Computed values

## tetragonal ScPd₂Au [P4/mmm], spin-orbit: if heavy
the bands' velocities (r2SCAN, with PBEsol's spin-orbit correction) results
plasma energy in r2SCAN: 2.69 eV

## cubic OsIr₇Al₈ [Pm3̄m], spin-orbit: if heavy
the bands' velocities (r2SCAN, with PBEsol's spin-orbit correction) results
plasma energy in r2SCAN: 4.33 eV

## trigonal Pt₃Te₄ [P3̄m1], spin-orbit: if heavy
the bands' velocities (r2SCAN, with PBEsol's spin-orbit correction) results
plasma energy in r2SCAN: 3.21 eV

## hexagonal AcIn₃ [P6₃/mmc], spin-orbit: if heavy
the bands' velocities (r2SCAN, with PBEsol's spin-orbit correction) results
plasma energy in r2SCAN: 3.61 eV

## cubic PtCuBe₂ [Fm3̄m], spin-orbit: if heavy
the bands' velocities (r2SCAN, with PBEsol's spin-orbit correction) results
plasma energy in r2SCAN: 8.55 eV

## tetragonal MgCu₂Ge [I4₁/amd]
r2SCAN results
plasma energy in r2SCAN: 5.66 eV
resistivity at 300 K of a square wire 8 nm wide in r2SCAN: 13.4 μΩ cm
phonon-limited resistivity at 77 K by Ziman's formula in r2SCAN: 1.88 μΩ cm
Drude lifetime of the electrons at 300 K in r2SCAN: 13.9 fs
rise of the phonon-limited resistivity with temperature at 300 K in r2SCAN: 0.358 % per K
ratio of the highest to the lowest resistivity by direction: 7.27

## rhombohedral WB₂ [R3̄m], spin-orbit: if heavy
the bands' velocities (r2SCAN, with PBEsol's spin-orbit correction) results
plasma energy in r2SCAN: 3.58 eV

## rhombohedral Ta₃C₂N [R3̄m], spin-orbit: if heavy
the bands' velocities (r2SCAN, with PBEsol's spin-orbit correction) results
plasma energy in r2SCAN: 3.11 eV

## trigonal Th₂CH₂ [P3̄m1], spin-orbit: if heavy
the bands' velocities (r2SCAN, with PBEsol's spin-orbit correction) results
plasma energy in r2SCAN: 3.57 eV

## rhombohedral ScTaC₂ [R3̄m], spin-orbit: if heavy
the bands' velocities (r2SCAN, with PBEsol's spin-orbit correction) results
plasma energy in r2SCAN: 3.55 eV

## tetragonal CsK₈Br [I4/mmm]
r2SCAN results
plasma energy in r2SCAN: 3.12 eV
resistivity at 300 K of a square wire 8 nm wide in r2SCAN: 26.0 μΩ cm
phonon-limited resistivity at 77 K by Ziman's formula in r2SCAN: 2.30 μΩ cm
Drude lifetime of the electrons at 300 K in r2SCAN: 52.2 fs
rise of the phonon-limited resistivity with temperature at 300 K in r2SCAN: 0.337 % per K
ratio of the highest to the lowest resistivity by direction: 18.70

## cubic Rh₂Sb [Fm3̄m], spin-orbit: if heavy
the bands' velocities (r2SCAN, with PBEsol's spin-orbit correction) results
plasma energy in r2SCAN: 5.77 eV

## ζ-Ta4C3 [R-3m], spin-orbit: if heavy
the bands' velocities (r2SCAN, with PBEsol's spin-orbit correction) results
plasma energy in r2SCAN: 3.82 eV

## orthorhombic Hf₄AlC₂ [Cmcm]
r2SCAN results
plasma energy in r2SCAN: 3.61 eV
resistivity at 300 K of a square wire 8 nm wide in r2SCAN: 27.9 μΩ cm
phonon-limited resistivity at 77 K by Ziman's formula: 4.55 μΩ cm
Drude lifetime of the electrons at 300 K in r2SCAN: 11.5 fs
rise of the phonon-limited resistivity with temperature at 300 K in r2SCAN: 0.407 % per K
ratio of the highest to the lowest resistivity by direction in r2SCAN: 2.35

## hexagonal Li₄B₃C₅ [P6̄m2]
r2SCAN results
plasma energy in r2SCAN: 2.47 eV
resistivity at 300 K of a square wire 8 nm wide in r2SCAN: 40.9 μΩ cm
phonon-limited resistivity at 77 K by Ziman's formula in r2SCAN: 0.31 μΩ cm
Drude lifetime of the electrons at 300 K in r2SCAN: 56.6 fs
rise of the phonon-limited resistivity with temperature at 300 K: 0.698 % per K
ratio of the highest to the lowest resistivity by direction in r2SCAN: 5.30

## orthorhombic Lu₄Sb₃Se [Cmmm], spin-orbit: if heavy
the bands' velocities (r2SCAN, with PBEsol's spin-orbit correction) results
plasma energy in r2SCAN: 3.80 eV

## orthorhombic SmRhBi [Pnma]
r2SCAN results
plasma energy in r2SCAN: 3.45 eV
resistivity at 300 K of a square wire 8 nm wide in r2SCAN: 61.9 μΩ cm
phonon-limited resistivity at 77 K by Ziman's formula in r2SCAN: 14.58 μΩ cm
Drude lifetime of the electrons at 300 K in r2SCAN: 6.2 fs
rise of the phonon-limited resistivity with temperature at 300 K in r2SCAN: 0.341 % per K
ratio of the highest to the lowest resistivity by direction in r2SCAN: 1.77

## TiWN2 [P-6m2], spin-orbit: if heavy
the bands' velocities (r2SCAN, with PBEsol's spin-orbit correction) results
plasma energy in r2SCAN: 1.59 eV

## cubic PtCu₆Au [Fm3̄m], spin-orbit: if heavy
the bands' velocities (r2SCAN, with PBEsol's spin-orbit correction) results
plasma energy in r2SCAN: 6.04 eV

## tetragonal YPd₂Au [P4/mmm], spin-orbit: if heavy
the bands' velocities (r2SCAN, with PBEsol's spin-orbit correction) results
plasma energy in r2SCAN: 3.13 eV

## hexagonal ScHfN₂ [P6₃/mmc]
r2SCAN results
plasma energy in r2SCAN: 3.97 eV
resistivity at 300 K of a square wire 8 nm wide in r2SCAN: 39.3 μΩ cm
phonon-limited resistivity at 77 K by Ziman's formula in r2SCAN: 1.59 μΩ cm
Drude lifetime of the electrons at 300 K in r2SCAN: 14.1 fs
rise of the phonon-limited resistivity with temperature at 300 K in r2SCAN: 0.478 % per K
ratio of the highest to the lowest resistivity by direction in r2SCAN: 1.18

## tetragonal V₃B₄ [P4₂/nmc]
r2SCAN results
plasma energy in r2SCAN: 3.85 eV
resistivity at 300 K of a square wire 8 nm wide in r2SCAN: 28.0 μΩ cm
phonon-limited resistivity at 77 K by Ziman's formula in r2SCAN: 0.49 μΩ cm
Drude lifetime of the electrons at 300 K in r2SCAN: 23.6 fs
rise of the phonon-limited resistivity with temperature at 300 K: 0.495 % per K
ratio of the highest to the lowest resistivity by direction in r2SCAN: 1.49

## tetragonal WSi₂, spin-orbit: if heavy
the bands' velocities (r2SCAN, with PBEsol's spin-orbit correction) results
plasma energy in r2SCAN: 2.65 eV
observed: plasma energy = 1.7 eV (in the basal plane, optical)

## tetragonal AcMgAl₃ [I4̄m2], spin-orbit: if heavy
the bands' velocities (r2SCAN, with PBEsol's spin-orbit correction) results
plasma energy in r2SCAN: 3.22 eV